Compound; System; Functional; Remark; Nuclear quadrupole interaction constant C_Q(¹¹⁵In) [MHz]; EFG asymmetry parameter η
a-InGaZnO4 at a low density of 4.75 g/cm³; In atom (bonded to 6 O at 2.07 to 2.62 Å), pristine, quenched model 5; DFT-r2SCAN; "such values missed their lab check, which had only other elements; a learned potential made the glass"; 358; 0.49